We ran PBEsol on Cs4Sn4Br5Cl7 in Pm and found that its volume is 33.1 Å³/atom. We ran MACE-MPA-0 (machine-learned potential) on tetragonal FePb2 in No. 136 (remark: not the ground state) and found that its formation energy is 0.40 eV/atom. When tetragonal Rb2MoOBr5 in No. 107 is calculated with PBEsol, the volume is 30.7 Å³/atom. When rhombohedral Al3B2P3As2 in No. 160 (+1.5% (0001) biaxial strain) is calculated with HSEsol (remark: without LO-TO splitting), the highest zone-center phonon frequency is 765 cm-1. We ran HSE06 on monoclinic CsRbO2Cl in No. 8 and found that its calculated band gap is 0.00 eV. When tetragonal TiSiC2 in No. 115 (external pressure of 5 GPa) is calculated with r²SCAN, the lattice constant a is 3.163 Å, the lattice constant c is 4.584 Å, the density is 3.620 g/cm³, the mean distance to the nearest neighbour is 1.925 Å, the shortest distance from Si to its first shell of neighbours is 1.896 Å and the longest distance from Si to its first shell of neighbours is 1.896 Å. We ran r²SCAN on monoclinic SrCa2Al2As4 in No. 12 (remark: doubtful) and found that its hole mass (harmonic mean over directions) is 0.573 m_e. We ran r²SCAN on trigonal NaInGeF6 in No. 149 and found that its lowest optical phonon at the zone centre (negative if imaginary) is 38.65 cm⁻¹, its mean electronic relative permittivity is 2.313, its long-wavelength refractive index (mean over directions) is 1.521 and its birefringence (extraordinary less ordinary index) is 0.019. We ran r²SCAN+SOC on tetragonal Au3Cu in No. 123 and found that its density of states within about 0.2 eV of the Fermi level is 0.267 states/eV per atom. We ran SevenNet-l3i5 (machine-learned potential) on tetragonal Sr2IrGaN in No. 123 and found that its formation energy is -0.40 eV/atom. We ran PET-OMat-S (machine-learned potential) on tetragonal Cs2MoF5 in No. 123 (+1.5% (001) biaxial strain) (remark: not the ground state) and found that its energy relative to the unstrained cell is 1.095 meV/atom and its mean in-plane stress, positive in tension is 0.460 GPa. We ran PET-OMat-S (machine-learned potential) on tetragonal ordered Sn0.5Si0.5O2 in No. 82 (-1.2% uniaxial strain parallel to [100]) and found that its volume is 18.3 Å³/atom.